Simulation summary

clean Nb(110) surface, etch step CH3Cl(g) → CH3 (on 3 Nb) + Cl (on 3 Nb) (CH3Cl breaking its C-Cl bond), surface unit cell of 1.23 nm²
functional: r2SCAN+rVV10
remark: a structure isn't fully relaxed
zero-point energy contribution to the activation energy from the adsorbed state: -0.07 eV
ZPE correction to the transition-state energy (vs. separated reactants): -0.05 eV

clean Cu(111) surface, reaction Hthd → thd* + H* (by O-H scission; Hthd = 2,2,6,6-tetramethyl-3,5-heptanedione (enol)), 1.48 nm² surface unit cell
functional: r2SCAN+rVV10
remark: not checked against measurements
adsorbed-product state energy with respect to the isolated reactants: -1.32 eV

amorphous oxide with a metal composition of In:Ga:Zn = 1:3:2, O atom (neighbours Ga at 1.89 Å (which has 4 O), Zn at 1.97 Å (4 O), Ga at 2.01 Å (5 O), In at 2.23 Å (5 O); 3.13 Å from the defect) at an O vacancy (charge +2; the missing O was bonded to 2 In and 1 Zn; nearest metals In at 2.2 Å, In at 2.5 Å, Zn at 2.7 Å, Ga at 3.4 Å and Ga at 3.5 Å)
functional: LAK on r2SCAN geometries
remark: such values missed their lab check; a learned potential made the glass; includes a lasting rearrangement of the glass
nuclear quadrupole coupling constant C_Q of ¹⁷O: -1.88 MHz
asymmetry parameter η of the electric field gradient tensor: 0.57

MoCl4(a) → MoCl3(a) + Cl(a) on the Mo(110) surface with a preadsorbed chlorine density of 8.0 atoms/nm², 1.12 nm² surface supercell
functional: r2SCAN+rVV10//rev-vdW-DF2
remark: the same calculation in rev-vdW-DF2 missed its lab check on clean surfaces' barriers; the barrier may be far too high, as the path may not begin at the reactant's lowest pose; any barrier to entering the layer is left out
transition-state energy relative to the gas-phase reactant: -0.17 eV

(01-12) surface of α-AlF3 at its pentacoordinate site, ligand transfer F* + Si(CH3)4 → CH3* + SiF(CH3)3, which hands CH3 to a top Al atom (originally bonded to 5 F), surface unit cell of 1.92 nm²
functional: HSE06-D3(BJ)//r2SCAN+rVV10
remark: not checked against measurements
E_ads before reaction (negative = bound): -0.89 eV
energy of reaction between the separated reactants and the separated products: 1.21 eV
final-state energy before desorption, relative to the separated reactants: -0.49 eV
desorption energy of the product molecule: 1.70 eV

an isolated pair of neutral Al and Ni atoms, lowest electronic state found, relative to the separate atoms
functional: scalar-relativistic PBE0
remark: not checked against measurements
pair interaction energy at an interatomic distance of 1.8 Å: -0.658 eV
pair interaction energy at an interatomic distance of 2 Å: -1.690 eV

one Fe atom on free-standing monolayer 1H-MoTe2 with O in place of one Te of the upper face
functional: rev-vdW-DF2 on r2SCAN+rVV10 geometries
remark: not checked against measurements; assumes that the spin changes freely
through-plane migration barrier across the sheet from the deepest site: 1.04 eV

face-centered cubic Al, migration of the Zr_Al–V_Al pair, path: the lowest for long-range travel
functional: RPBE
Em: 1.25 eV

gas-phase dissociation TaF5(PMe3) → TaF5 + PMe3
functional: r2SCAN-D4//ωB97X-D3(BJ)
remark: not checked against measurements
0 K bond dissociation energy: 1.26 eV

amorphous Ta2O5 with 4.7 OH/nm², reaction O-H* + Ru(C6H6)(chd) → O-Ru(C6H6)(chd·H)* (Ru(C6H6)(chd) = (benzene)(1,3-cyclohexadiene)ruthenium), 10 Pa gas pressure, 1.27 nm² cell
functional: transition-state theory on optB88-vdW//r2SCAN+rVV10
remark: r2SCAN+rVV10 missed its lab check on sticking probabilities; a lower path may exist; one patch of a glass that a learned potential made; the path runs on past a lower product; the slab has a lower form
common logarithm of the rate coefficient for the reverse process (per second) at 250 °C: 12.9

amorphous Al2O3 with 7.2 OH/nm², inhibitor layer of methanesulfonic acid (bound by MeSO3H + OH* → CH3SO3* + H2O), 1.11 nm² surface unit cell, packing density 0.9 molecules/nm²
functional: r2SCAN+rVV10
remark: one patch of a glass that a learned potential made; the slab has a lower form
covered area fraction (van der Waals spheres): 0.20
diameter of the largest gap in the layer: 8.8 Å
mean molecular height above the surface, measured to the topmost atom: 2.6 Å

GaInO4Zn [P2/m], iridium replacing gallium, Ga and Zn ordered in rows, charge +3, spin 1/2, about Cs symmetry, nucleus: In with 6 O at 2.15 to 2.23 Å, 4.87 Å from the atom with the most spin
functional: DD-PBE0 on HSE06 geometries
remark: the isotropic part lacks core polarization
isotropic hyperfine coupling constant a_iso for ¹¹⁵In: -12.3 MHz
b(¹¹⁵In) (A∥ = a + 2b): -0.18 MHz

amorphous oxide with a metal composition of In:Ga:Zn = 4:2:3, O atom (bonded to 2 In and 2 Zn at 1.95 to 2.18 Å), melt-quench model no. 3, without defects
functional: HSE06 on r2SCAN geometries
remark: such values missed their lab check; a learned potential made the glass; the sign means little, as η is near 1
nuclear quadrupole coupling constant C_Q of ¹⁷O: -2.79 MHz

coherent, periodic multilayer of rock-salt-type MgO and BeO with layers parallel to (110), 5 and 1 cation planes in turn, stress-free, space group Pm, pseudocubic axes a ≤ b, single domain at 0 K and fixed strain
functional: DFT-LDA
remark: not checked against measurements; r2SCAN+rVV10 misses the rise in permittivity seen in real (Be,Mg)O films
smallest eigenvalue of the static dielectric tensor: 8.66
principal static dielectric constant ε2 (ε1 ≤ ε2 ≤ ε3): 9.03
maximum principal static relative permittivity: 10.1

diamond (C), potassium interstitial, optimal growth conditions for doping, K at -0.47 eV on a chemical-potential scale where the pure element is 0
functional: r2SCAN with HSE06 band edges
remark: a lower state may be missing; not converged with the cell's size; not checked against measurements
formation energy at the VBM for charge state +1: 25.81 eV
formation energy at the VBM for charge state 0: 28.58 eV
formation energy with the Fermi level at midgap: 28.46 eV

an interstitial N2 molecule in amorphous In-Zn oxide (In:Zn = 1:2), at a site beside a void where it rests at charge 0 as an N2 molecule, with N bonded to Zn at 2.07 Å, and N bonded to In at 2.62 Å, Fermi level at the conduction band minimum, against N2 gas
functional: DD-PBE0
remark: a learned potential made the glass; not checked against measurements; without dispersion; one site in one model
E^f (q = 0): 1.46 eV

TiO2 (rutile phase, 8-f.u. supercell, 2 Ti replaced with Zr), one quasi-random cell, stress-free, space group P1, the ideal rutile cell's axes a ≤ b, single domain at 0 K and fixed strain
functional: DFT-LDA
remark: the same calculation in r2SCAN+rVV10 missed its lab check; a very soft mode makes the permittivity uncertain along one axis; the cell is polar, so this may be a frozen ferroelectric's response; undoped rutile TiO2 comes out much too soft
average total (electronic + ionic) dielectric constant: 188
εa(0): 209
static relative permittivity along the b axis: 248
static permittivity parallel to the c axis: 108

the reaction SiCl2OCH(CH2N(CH3)2)(CH3)* → dmap* + SiCl2* on Ni-terminated δ-Ni2Si(100) (axes b < a < c), dmap: 1-dimethylamino-2-propoxide
functional: harmonic transition-state theory on rev-vdW-DF2
remark: this method missed its lab check on barriers; the barrier may be too low, as DFT didn't follow the whole path
lg(k_fwd/s⁻¹) at 200 °C: 0.5
lg(k_fwd/s⁻¹) at 300 °C: 2.6
lg(k_fwd/s⁻¹) at 400 °C: 4.1
log10 of the reverse rate constant in s⁻¹ at 300 °C, per site at unit coverages: 6.1

gas-phase dissociative electron attachment e⁻ + Ge(O)Me → GeO⁻ + CH3
functional: CCSD(T)//ωB97X-D3(BJ)
remark: not checked against measurements
0 K thermochemical limit for the reaction: 0.26 eV

WBr4 on tetragonal WSi2(112) with Si termination
functional: detailed balance with unit sticking on rev-vdW-DF2
remark: this method missed its lab check on binding energies; the surface itself rearranges
log10 of the rate constant for desorption in s⁻¹ at 200 °C: -15.7
log10 of the rate constant for desorption in s⁻¹ at 300 °C: -9.9
log10 of the rate constant for desorption in s⁻¹ at 400 °C: -5.8

the gas-phase dissociative ionization e⁻ + SiH2Cl2 → SiHCl2⁺ + H + 2 e⁻
functional: B2GP-PLYP-D3(BJ)//ωB97X-D3(BJ)
remark: not checked against measurements
0 K thermochemical limit for the reaction: 11.56 eV

the reaction CHCC* → CH* + C2* on Al-terminated θ-CuAl2(001)
functional: harmonic transition-state theory on RPBE//rev-vdW-DF2
remark: the surface itself rearranges
lg(k_fwd/s⁻¹) at 200 °C: -2.3
lg(k_fwd/s⁻¹) at 300 °C: 0.4
lg(k_fwd/s⁻¹) at 400 °C: 2.2

a 4-atom Pt cluster on bare tetragonal W2N(001), of the β-Mo2N type, lowest form found, unreacted with the surface
functional: RPBE
remark: the same calculation in r2SCAN+rVV10 missed its lab check; rests on an intact structure that is metastable against reacting with the surface; the surface is metastable, as it has a lower form
energy gain per atom on clustering of isolated adatoms (positive if clustering is favorable): -0.27 eV
energy cost of splitting off one atom as an isolated adatom: -0.03 eV
formation energy per atom with respect to bulk metal: -0.44 eV
binding energy per atom relative to free atoms (positive = bound): 5.27 eV

amorphous Si3N4 with 4.3 NH2 and 4.3 NH per nm², (ethylcyclopentadienyl)(pyrrolyl)ruthenium adsorbed on a full inhibitor layer of acetic acid (bound by AcOH + NH2* → C2H3O2* + NH3; 4.3 per nm²), less one molecule per cell,, 1.16 nm² cell
functional: HSE06-D3(BJ)//r2SCAN+rVV10
remark: not checked against measurements; one patch of a glass that a learned potential made; the slab has a lower form
molecular E_ads, negative for exothermic adsorption: -1.07 eV